Formula & Symmetry & System & observed & Theory & Remark & Theoretical bandgap energy [eV] \\
\hline
tetragonal ZnSnAs$_2$ (zinc tin arsenide) & I-42d & constrained to the ZnSnP$_2$ lattice & unstrained ZnSnAs2 (I-42d): band gap 0.73 eV & PBE0 & - & 1.87 \\
rhombohedral SrSnTe$_2$ & R-3m & - & - & LDA & - & 1.20 \\
tetragonal Bi$_2$O$_2$Se (bismuth oxyselenide) & I4/mmm & - & - & CAM-B3LYP & - & 3.75 \\
rhombohedral Al$_7$P$_5$As$_2$ & R3m & - & - & HSE06 & - & 1.90 \\
Bi2O2Te & I4/mmm & +1% uniaxial strain along [001] & - & HSE06 & - & 0.19 \\
hexagonal CaRhAs & P-6m2 & - & - & MS2 & - & 0.00 \\
monoclinic LuSbS$_4$ & C2/c & - & - & r2SCAN & - & 0.24 \\
orthorhombic CaAl$_2$Te$_2$Se$_2$ & Pnc2 & - & - & PBEsol & - & 1.68 \\
Pb3Hg3S4Se2 & P3m1 & - & - & HSE06 & - & 0.82 \\
orthorhombic ordered Ga$_{0.75}$Al$_{0.25}$P$_{0.25}$As$_{0.75}$ & Pmm2 & +1.5% strain along the [010] axis, no transverse cell relaxation & - & LDA & - & 0.82 \\
SrIn2S4 & I422 & - & - & RS-DDH & - & 3.58 \\
rhombohedral BiRhF$_6$ & R-3 & - & - & HSE06 & - & 3.71 \\
α-quartz SiO2 & P3221 & - & band gap 9.0 eV (quartz, approximate) & PBEsol & - & 5.70 \\
trigonal SrAg$_2$S$_2$ & P-3m1 & - & - & r2SCAN & - & 1.26 \\
tetragonal PrCoSi & P4/nmm & - & - & PBEsol+DMFT & 4f levels left out & 0.00 \\
LaAlSeS & Pm & +0.8% biaxial strain in the (001) plane & - & HISS & - & 0.99 \\
monoclinic ordered Ba$_{0.5}$Sr$_{0.5}$Ag$_2$S$_2$ & C2/m & - & - & AM05 & - & 0.82 \\
hexagonal Ti$_2$WC$_2$Si & P6$_3$mc & - & - & r2SCAN & - & 0.00 \\
rhombohedral ordered Cs$_{0.5}$Na$_{0.5}$Br & R-3m & at p = 3 GPa & - & HISS & - & 5.89 \\
tetragonal ZrTa$_2$Ga$_4$ & I4/mmm & - & - & MS2 & - & 0.00 \\
trigonal RbInSbH & P3m1 & constrained to the RbGaSbH lattice & - & HSEsol & - & 1.81 \\
hexagonal BaAgSb & P6$_3$/mmc & - & - & mBEEF & - & 0.25 \\
tetragonal BaRu$_2$GeAs & I4mm & - & - & PBEsol+DMFT & - & 0.00 \\
Al4GaAs5 & Imm2 & - & - & HSE06 & - & 2.10 \\
orthorhombic ordered Al$_{1.5}$Ga$_{0.5}$NP & Cmm2 & - & - & HISS & doubtful & 0.58 \\
tetragonal VAgGa & P4/nmm & - & - & HSE06 & - & 0.00 \\
tetragonal Au$_2$CuVTe$_4$ & P-42m & - & - & HSE06 & - & 0.88 \\
Rh3NiAl4 & P4/mmm & - & - & r2SCAN & - & 0.00 \\
cubic MnPd$_2$Ga & Fm-3m & - & - & PBEsol+DMFT & - & 0.00 \\
orthorhombic ordered LiTa$_{0.5}$Nb$_{0.5}$O$_3$ & Amm2 & (001) plane strained biaxially by +1% & - & HSE06 & - & 5.06 \\
orthorhombic ordered Sr$_{0.5}$Ca$_{0.5}$Br$_2$ & Cmmm & - & - & ωB97X & - & 9.95 \\
tetragonal MgVGe & P4/nmm & - & - & HSE06 & - & 0.00 \\